hydroxylated α-Al2O3(0001) surface with 15.3 bridging OH groups per nm², band of the symmetric C-H stretch of CH3 bonded to Si (2 modes per cell) at the reacting site after the step O-H* + O-SiMe2(NMe2)* → (O)2SiMe2* + HNMe2 (earlier: SiMe2(NMe2)2 binds at O-H and loses NMe2 as HNMe2), 1.4 nm² cell by r²SCAN+rVV10 (remark: such values missed their lab check in r2SCAN+rVV10; the product may have lower forms) -> lowest harmonic frequency in the band 3001 cm^-1, maximum harmonic wavenumber among the band's modes 3008 cm^-1
hydroxylated α-cristobalite SiO2(101) (single silanols, 4.9 OH/nm²), band of the O-H stretch of weakly hydrogen-bonded OH bonded to Si (2 modes per cell) at the reacting site after the step O-MoCl4* + SiH4 → O-MoHCl3* + SiH3Cl (earlier: MoCl5 binds at O-H and loses Cl as HCl), 1.6 nm² cell by r²SCAN+rVV10 (remark: such values missed their lab check in r2SCAN+rVV10; noisy force constants; the product may have lower forms) -> lowest harmonic frequency in the band 3719 cm^-1, maximum harmonic wavenumber among the band's modes 3753 cm^-1
Si(100)-(2×1) with 0.5 ML NH2 and 0.5 ML H (one of each on every dimer, NH2 all on one side of the row), band of the bend of SiH bonded to three Si (mixed with the wag of NH2 bonded to Si; 2 modes per cell) at the reacting site after the step N-H* + SiMe3(NMe2) → N-SiMe3* + HNMe2, 1.2 nm² cell by r²SCAN+rVV10 (remark: the product may have lower forms) -> lowest harmonic frequency in the band 602 cm^-1, maximum harmonic wavenumber among the band's modes 620 cm^-1, harmonic vibrational frequency for an electric field normal to the surface 602 cm^-1, harmonic wavenumber for an electric field parallel to the surface 615 cm^-1
β-Si3N4(0001) functionalized with NH2 at 6.0/nm² and NH at 6.0/nm², band of the Si-N stretch of NH2 bonded to Si (2 modes per cell) at the reacting site after the step N-H* + HfCp(NMe2)3 → N-Hf(C5H5)(NMe2)2* + HNMe2, 1.5 nm² cell by r²SCAN+rVV10 (remark: such values missed their lab check in r2SCAN+rVV10; the product may have lower forms) -> lowest harmonic frequency in the band 846 cm^-1, maximum harmonic wavenumber among the band's modes 855 cm^-1